Calculated properties

AgSe in P63/mmc by DFT-r2SCAN -> E_f -0.01 eV/atom